Calculated properties

LAK on r²SCAN geometries gives a Zn atom (bonded to 4 O; 2.94 Å from the defect) at interstitial H (charge -1; as H on metal; nearest metals Ga at 1.6 Å, In at 2.7 Å, Ga at 2.7 Å, Ga at 2.9 Å and Zn at 2.9 Å) in reduced-density amorphous InGaZnO₄ (ρ = 5.24 g cm⁻³) (remark: such values missed their lab check; a learned potential made the glass; usually not the lowest form at this charge) a quadrupole coupling C_Q of ⁶⁷Zn of 33.2 MHz.